compound	case	theory	remark	E_seg (layer 5 → layer 3), negative if favourable [eV]
clean (112̄0)-oriented AlN surface	neutral Be atom on Al's site, lateral cell size 1.07 nm²	HSE06-D3(BJ)//r²SCAN+rVV10	r2SCAN+rVV10 missed its lab check; includes a rearrangement of the surface; its electronic state is in doubt	0.05